Computed values

MACE-MPA-0 (machine-learned potential) gives the Mn-Fe-Co compound Mn6FeCo5 in Immm a ΔHf of -0.04 eV per atom.
PET-OMAD-S (machine-learned potential) gives the Nb-Pt compound NbPt in Pm-3m a ΔHf of -0.24 eV per atom.
r²SCAN+rVV10 predicts that the Ti-Co-Ir-Ag compound TiCoIrAg in P4222 (remark: doubtful: it includes the strain energy of another functional's geometry) has a ΔHf of -0.13 eV per atom.
DFT-r2SCAN predicts that ZnAuAgSiS4 in I-4 has a ΔHf of -0.50 eV per atom.
optB88-vdW predicts that NaCaIrH6 in P4/nmm has a ΔHf of -0.68 eV per atom.
SOGGA predicts that Zn8HgBeSe6Te4 in C2 has a ΔHf of -0.46 eV per atom.
DFT-r2SCAN predicts that the Nb-Cr-Mn compound Nb5CrMn4 in P4/mmm (remark: doubtful: it includes the strain energy of another functional's geometry) has a ΔHf of 0.05 eV per atom.
DFT-HSE06 gives Y3RuGa3Ge2 (yttrium ruthenium gallium germanide) in P-62m a ΔHf of -0.87 eV per atom.
SevenNet-0 (machine-learned potential) predicts that Cd8S6TeSe in Pm has a ΔHf of -0.61 eV per atom.
SOGGA predicts that CsBrF2 in R-3m has a ΔHf of -1.85 eV per atom.
PET-OMAD-S (machine-learned potential) predicts that Zn7STe6 in R-3m has a ΔHf of -0.20 eV per atom.
r²SCAN+rVV10 predicts that C2H6Hg in P21/c has a ΔHf of -0.05 eV per atom.
DFT-HSE06 gives Li2NbVTe4 in P-6m2 (remark: doubtful: it includes the strain energy of another functional's geometry) a ΔHf of -0.70 eV per atom.
PET-OMat-S (machine-learned potential) gives the Ni-Pt-Cu compound NiPtCu6 in P4/mmm a ΔHf of -0.06 eV per atom.
r²SCAN+rVV10 gives Y3Se4 (yttrium selenide) in R-3m a ΔHf of -2.09 eV per atom.
SCAN+rVV10 predicts that SnTi2SSe5 in Cm has a ΔHf of -0.94 eV per atom.
DFT-r2SCAN predicts that Li2GeS3 in Imm2 (remark: doubtful: it includes the strain energy of another functional's geometry) has a ΔHf of -1.04 eV per atom.
revTPSS gives CaAu2Si2 in I4/mmm (remark: doubtful: it includes the strain energy of another functional's geometry) a ΔHf of -0.50 eV per atom.
WC predicts that Rb2NbVS4 (rubidium niobium vanadium sulfide) in P-6m2 (remark: doubtful: it includes the strain energy of another functional's geometry) has a ΔHf of -1.12 eV per atom.
DFT-HSE06 gives AgGaKFrCl6 in F-43m a ΔHf of -1.42 eV per atom.
DFT-HSE06 gives the Li-Cd-Ta-Pd compound LiCd3Ta2Pd18 in I4mm a ΔHf of -0.50 eV per atom.
SevenNet-l3i5 (machine-learned potential) gives SrIn2SnO6 (strontium indium tin oxide) in R-3 a ΔHf of -1.87 eV per atom.
SCAN predicts that the Ru-Al compound RuAl2 in Fm-3m has a ΔHf of -0.47 eV per atom.
r²SCAN+rVV10 predicts that HgPb5S3Te3 in P3m1 has a ΔHf of -0.49 eV per atom.
LAK predicts that Ba2CoCuN (barium cobalt copper nitride) in P4/mmm (remark: doubtful: it includes the strain energy of another functional's geometry) has a ΔHf of -0.15 eV per atom.
r²SCAN+rVV10 gives Ag9Al5Si in R3 a ΔHf of 0.07 eV per atom.
HSE06+D3(BJ) predicts that C3H5P3O8 in Cmc21 has a ΔHf of -1.11 eV per atom.
SevenNet-0+D3(BJ) (machine-learned potential) gives Cu2MnSnS4 (copper manganese tin sulfide) in Fmm2 a ΔHf of -0.50 eV per atom.
DFT-PBEsol gives Y4Ir7Pb6 in Im-3m a ΔHf of -0.33 eV per atom.
DFT-PBEsol predicts that the Zn-Pd-In compound ZnPd2In in Fm-3m has a ΔHf of -0.52 eV per atom.
PET-OMat-S (machine-learned potential) gives Cu2ZrTe3 (copper zirconium telluride) in Imm2 a ΔHf of -0.30 eV per atom.
PET-MAD-S 1.6 (machine-learned potential) predicts that the Ti-Mo compound Ti3Mo in I4/mmm has a ΔHf of 0.04 eV per atom.